Computed values

Q: What does HSE06 on r²SCAN geometries give for an O atom (neighbours In at 2.04 Å (which has 3 O), In at 2.10 Å (5 O), In at 2.27 Å (5 O); 3.08 Å from the defect) at an O vacancy (charge +1; the missing O was bonded to 4 In; nearest metals In at 1.9 Å, In at 2.2 Å, In at 2.2 Å, In at 2.7 Å and In at 4.0 Å) in In2O3 in the amorphous phase (remark: a learned potential made the glass; it may ionize in a larger cell; this form is never the stable one in HSE06)?
A: The net s spin on the atom (in its PAW sphere) is 0.005 electrons and the net p spin on the atom (in its PAW sphere) is 0.051 electrons.

Q: What does r²SCAN give for an In atom (neighbours O at 2.11, 2.12, 2.13, 2.16, 2.33 and 2.39 Å; nearest metal Zn at 3.03 Å; 4.4 Å from the defect) at an O vacancy (charge +1; the missing O was bonded to 2 In, 1 Ga and 1 Zn; nearest metals Ga at 1.8 Å, In at 2.0 Å, Zn at 2.4 Å, In at 2.7 Å and In at 3.6 Å) in amorphous In-Ga-Zn oxide (In:Ga:Zn = 5:1:6) (remark: a learned potential made the glass; this form is never the stable one in HSE06)?
A: The net s spin on the atom (in its PAW sphere) is 0.004 electrons, the net p spin on the atom (in its PAW sphere) is 0.004 electrons and the net d spin on the atom (in its PAW sphere) is 0.001 electrons.